Simulation summary

[HSE06] alpha-Al2O3 (R-3c), Ag incorporated on the Al sublattice, charge 0, spin 1, about C3 symmetry, nucleus: Al with 6 O at 1.82 to 1.99 Å, 3.25 Å from the atom with the most spin, mean of 3 alike (remark: the isotropic part lacks core polarization): principal ²⁷Al hyperfine coupling of smallest magnitude = -1.93 MHz, ²⁷Al principal hyperfine constant A_ii (middle in magnitude) = -2.89 MHz, largest-magnitude principal component of A(²⁷Al) = -3.31 MHz
[HSE06] 2H-AlN, B incorporated on the Al sublattice next to Hf incorporated on the Al sublattice, charge 0, spin 1/2, about C1 symmetry, nucleus: Al with 4 N at 1.88 to 1.95 Å, 2.87 Å from the atom with the most spin (remark: the isotropic part lacks core polarization): principal ²⁷Al hyperfine coupling of smallest magnitude = -1.04 MHz, ²⁷Al principal hyperfine constant A_ii (middle in magnitude) = -1.57 MHz, largest-magnitude principal component of A(²⁷Al) = 15.0 MHz
[HSE06] wurtzite GaN, Al incorporated on the Ga sublattice next to Ca incorporated on the Ga sublattice, charge 0, spin 1/2, about C1 symmetry, nucleus: Al with 4 N at 1.84 to 1.91 Å, part of the defect, 5.34 Å from the atom with the most spin (remark: the isotropic part lacks core polarization): principal ²⁷Al hyperfine coupling of smallest magnitude = -0.03 MHz, ²⁷Al principal hyperfine constant A_ii (middle in magnitude) = -0.45 MHz, largest-magnitude principal component of A(²⁷Al) = -0.46 MHz